Simulation summary

- Nb2NiPtGe2 (Pmc2_1), superlattice, 1/1 stacking: r²SCAN mean distance from Pt to its 4 nearest neighbours 2.489 Å